DFT results

1. Zn₂Ga₂O₅ (R3m, no. 160): TASK electron effective mass 0.28 m_0
2. NbV₂C₂ (R3̄m, no. 166): DFT-LDA atomic volume 10.8 Å3/atom
3. Ta₂Co (I4/mcm, no. 140), ε_biax = -2% in the (110) plane: DFT (PBEsol) (remark: doubtful: the average over energy may be far from the value at the Fermi level itself, and can even change the other way) DOS within ~0.2 eV of E_F 0.821 states/eV per atom
4. ordered Sn₀.₅Ge₀.₅O₂ (I4₁md, no. 109): r²SCAN0 calculated bandgap 4.64 eV
5. MgAu2ZnGa (P3m1): r2SCAN meta-GGA atomic volume 18.2 Å3/atom
6. LaCu₂BiO₂Se₂ (P4mm, no. 99): AM05 lowest zone-centre optic mode frequency (negative when imaginary) 52.66 cm⁻¹
7. LiSrAs (P4/nmm, no. 129), fixed LiSrP cell: DFT (PBEsol) calculated bandgap 0.55 eV
8. YAgNi (Imma): LDA (VWN) DOS within ~0.2 eV of E_F 0.681 states/eV per atom